First-principles data

## ThCr2Si2-type PrCo₂P₂
DFT (r2SCAN) results
remark: 4f moments left out
net magnetization: 0.34 μB per atom

## Pb₃O₂(OH)₂ in No. 114
vdW-DF-cx results
formation enthalpy: -1.09 eV/atom